Simulation summary

* Zn3Cu2PdHf3 (space group P-62m): PBEsol (remark: doubtful: the k-mesh, or the interpolation on it, may be too coarse) lattice constant a 7.175 Å, lattice constant c 3.166 Å
* HgLi4Hf (space group C2/m): r2SCAN energy of formation 0.08 eV/atom
* In2Te3 (space group C2/m): r²SCAN+D4 calculated band gap 0.00 eV; vs lab value: In2Te3 (F-43m): band gap = 1.0 eV (298 K)
* ordered In0.8Ga0.2P(100) surface (space group I-4m2), 4.1 Å thick film: HSEsol (remark: doubtful: it includes the strain energy of another functional's geometry) surface energy 0.62 J/m2
* Au3Pd5 (space group Cmmm): PET-MAD-S 1.6 (machine-learned potential) bulk modulus 150 GPa
* ZnCoZrSc (space group F-43m): PBEsol density of states within about 0.4 eV of the Fermi level 0.812 states/eV per atom
* carborundum (space group Amm2), neutral antisite Si on the C sublattice (next to 2 C), 48-atom supercell: AM05 calculated widest gap near the Fermi level 0.216 eV, calculated gap between filled and empty levels 0.216 eV; vs lab value: undoped SiC (α, P63mc): band gap = 3.03 eV
* TlRbS (space group P3m1), N dopant on a S site, 1-in-9 replacement: r2SCAN (remark: doubtful) largest spin moment on one atom 0.793 μB
* FeRb2Se2O6 (space group R-3m), neutral missing Se atom, 44-atom supercell: Hartree-Fock net spin moment of the cell 20 μB, largest spin moment on one atom 4.654 μB
* Tl2HgSnTe4 (space group I-42m), (100) surface, 8.4 Å film: r2SCAN surface energy 0.17 J/m2
* zinc monoxide(110) surface (space group I4cm), 13.5 Å thick film: r²SCAN-L electron affinity 4.52 eV; vs lab value: ZnO (phase not stated): electron affinity = 4.1 eV (from conduction band level relative to vacuum)
* UAsS (space group P4/nmm): PBEsol density of states within about 0.2 eV of the Fermi level 1.641 states/eV per atom, spin polarisation near the Fermi level 78.24 %, largest spin moment on one atom 1.855 μB; vs lab value: ordered moment = 1.2 μB (ZrSiS type, for U)
* RbAgSiF6 (space group P312), neutral Si interstitial, 27-atom cell, from the pure elements: PBEsol defect formation energy 3.08 eV
* NbMnPt14 (space group P4/mmm): HISS density of states within about 0.4 eV of the Fermi level 0.490 states/eV per atom, spin polarisation near the Fermi level -27.02 %, largest spin moment on one atom 4.440 μB
* ordered Ge0.75Si0.25 (space group Cmcm), Ga dopant on a Ge site (next to 4 Ge), 1-in-24 replacement: HSE06 calculated widest gap near the Fermi level 0.629 eV, calculated gap between filled and empty levels 0.000 eV
* Rh4Cr3 (space group C2/m): PBEsol+DMFT largest lasting moment of a d shell in the paramagnet 0.692 μB, largest instantaneous moment of a d shell 2.216 μB